Compound; Case; Method; Remark; Ionisation energy (mean of both faces) [eV]; Electron affinity (mean of both faces) [eV]; Computed band gap (counting any surface states) [eV]
freestanding (100)-oriented tetragonal HfO₂ (P42/nmc) thin film with a thickness of 8 cation layers; planes indexed in a 3.6 × 3.6 × 5.2 Å lattice, strained by +3% along both in-plane axes, bare surfaces; r²SCAN+rVV10; "not checked against measurements; the film left that phase as it relaxed, and what it became depends on the search; the k-mesh can miss a band edge"; 6.13; 1.71; 4.42